DFT results

formula	symmetry	case	theory	remark	result
Hf4AlGaS	P-1	-	DFT-PBEsol	-	N(E) within ~0.4 eV of EF 0.607 states/eV per atom; alloy formation enthalpy from the C2/m parent compounds Hf4Ga2S and Hf4Al2S 5.273 meV atom⁻¹
V3Pd5	Cmmm	-	LDA (VWN)	-	N(E) within ~0.4 eV of EF 1.131 states/eV per atom
Mg4HfZr3Cu3AgIn4	R3m	-	DFT-PBEsol	doubtful	N(E) within ~0.4 eV of EF 0.514 states/eV per atom
LaRh6Si3Sb	P-6m2	neutral Si vacancy, 33-atom cell	HISS	-	N(E) within ~0.4 eV of EF 0.290 states/eV per atom
La2AsSe	I41/amd	Sb incorporated on the As sublattice (Sb_As), 1-in-8 replacement	DFT-r2SCAN	-	N(E) within ~0.4 eV of EF 0.421 states/eV per atom
Ta3W3C2N4	P3m1	-	rev-vdW-DF2	-	N(E) within ~0.4 eV of EF 0.183 states/eV per atom
TaSn2S3Te3	Cm	-	MVS	-	N(E) within ~0.4 eV of EF 0.328 states/eV per atom
Ti5In3	P63/mcm	Pb incorporated on the In sublattice (Pb_In), 1-in-12 replacement	DFT-r2SCAN	-	N(E) within ~0.4 eV of EF 1.032 states/eV per atom
Li4AgCu	Amm2	-	AM05	-	N(E) within ~0.4 eV of EF 0.346 states/eV per atom
SrMgZn	P-6m2	Cd incorporated on the Zn sublattice (Cd_Zn), 1-in-12 replacement	DFT-HSE06	-	N(E) within ~0.4 eV of EF 0.639 states/eV per atom
Hf2Zr3Sb3	P63/mcm	neutral H interstitial, 32-atom cell	HISS	-	N(E) within ~0.4 eV of EF 0.558 states/eV per atom
HfSnS3Te	P3m1	P incorporated on the S sublattice (P_S) (site 1 of 3), 1-in-12 replacement	HSE03	-	N(E) within ~0.4 eV of EF 0.217 states/eV per atom
Fe3Pt2Ni3	Pmmm	neutral Ni vacancy (next to 4 Fe, 4 Ni and 4 Pt), 32-atom cell	BEEF-vdW	-	N(E) within ~0.4 eV of EF 0.814 states/eV per atom; spin polarisation near the Fermi level -48.39 %; largest local magnetic moment (spin contribution) 3.012 μ_B
VW	Fd-3m	neutral C interstitial, 32-atom cell	DFT-r2SCAN	-	N(E) within ~0.4 eV of EF 0.825 states/eV per atom
La3Pt4	R-3	Lu incorporated on the La sublattice (Lu_La), 1-in-12 replacement	r2SCAN+SOC	-	N(E) within ~0.4 eV of EF 0.458 states/eV per atom
MnCo2Ge	Fm-3m	Cd incorporated on the Mn sublattice (Cd_Mn), 25% Cd doping	rVV10	-	N(E) within ~0.4 eV of EF 0.471 states/eV per atom; spin polarisation near the Fermi level 49.92 %; net spin magnetisation per cell 15.01 μ_B; largest local magnetic moment (spin contribution) 2.780 μ_B
SrMgCu10	Pmmm	Ag incorporated on the Cu sublattice (Ag_Cu) (site 4 of 5), 1-in-40 replacement	PBEsol+D3(BJ)	-	N(E) within ~0.4 eV of EF 0.340 states/eV per atom
RuRhPt2Al4	P4mm	Au incorporated on the Ru sublattice (Au_Ru), 1-in-4 replacement	DFT-PBEsol	-	N(E) within ~0.4 eV of EF 0.342 states/eV per atom
Au7ZnIn2Sb2	Fmmm	-	r2SCAN-L	-	N(E) within ~0.4 eV of EF 0.368 states/eV per atom
In3NAsSb	Imm2	-	DFT-PBEsol	doubtful: it relaxed to a cell whose proportions differ from the given one's by over 8%	N(E) within ~0.4 eV of EF 0.248 states/eV per atom
Sr4RuFeO8	Cmmm	neutral O-site vacancy (V_O) (next to 1 Fe), periodic cell with 28 atoms	AM05+U	-	N(E) within ~0.4 eV of EF 0.264 states/eV per atom; spin polarisation near the Fermi level -78.09 %; net spin magnetisation per cell 14 μ_B; largest local magnetic moment (spin contribution) 4.172 μ_B
Sc2SbBi	Pbcm	-	DFT-PBEsol	-	N(E) within ~0.4 eV of EF 0.296 states/eV per atom; G_VRH 37.76 GPa; E_VRH 95.51 GPa; Voigt-Reuss-Hill Poisson ratio ν_VRH 0.265; isotropic aggregate VP 4.180 km/s; transverse elastic wave velocity in the polycrystal 2.364 km/s
Mg4RhAu2Ag	R-3m	Ca incorporated on the Mg sublattice (Ca_Mg) (next to 3 Ag, 4 Au, 6 Mg and 1 Rh), 1-in-16 replacement	MS0	-	N(E) within ~0.4 eV of EF 0.340 states/eV per atom
Mo2PtC	P-3m1	N substituting for C, 1 in 9	DFT-PBEsol	-	N(E) within ~0.4 eV of EF 0.698 states/eV per atom